Calculated properties

Sc4SnC2Sb (P-6m2, hexagonal) | r2SCAN+SOC | formation energy: -0.88 eV/atom
Sc4Ga3Si5 (scandium gallium silicide) (Cm, monoclinic) | HSE06 | formation energy: -0.47 eV/atom
CuPS (Pnma) | PBEsol | formation energy: -0.27 eV/atom
CuAgGa4As2S4 (C222, orthorhombic) | HSE06 | formation energy: -0.57 eV/atom
WCoCuAl intermetallic (P4mm, tetragonal) | HSE06 (remark: doubtful: it includes the strain energy of another functional's geometry) | formation energy: 0.22 eV/atom
ordered TaAl1.5In0.5 (Fmmm, orthorhombic) | OFR2 | formation energy: 0.08 eV/atom
ScInAlGaN4 (Cm) | PET-OMat-S (machine-learned potential) | formation energy: -0.65 eV/atom
ReFe2In intermetallic (Fm-3m, cubic) | LDA | formation energy: 0.31 eV/atom
La2PtSn3 intermetallic (Imm2, orthorhombic) | PET-OMAD-S (machine-learned potential) | formation energy: -0.80 eV/atom
half-Heusler LiCaP (F-43m, cubic) | PET-OMAD-S (machine-learned potential) | formation energy: -0.96 eV/atom
K4PdPtH4 (potassium palladium platinum hydride) (Cmmm, orthorhombic) | LDA (remark: doubtful: it includes the strain energy of another functional's geometry) | formation energy: -0.33 eV/atom
TiTeSe (Cm, monoclinic) | HSE06+D3(BJ) | formation energy: -1.05 eV/atom
VFeCoSn intermetallic (F-43m, cubic) | PBEsol | formation energy: -0.10 eV/atom
ordered Ag2Si0.5Ge0.5SeS2 (Cm, monoclinic) | SevenNet-l3i5 (machine-learned potential) | formation energy: -0.27 eV/atom
Ca2VN3 (C2/c) | HSE06 | formation energy: -1.07 eV/atom
Pt2CoNi (C2/m) | PBEsol | formation energy: -0.04 eV/atom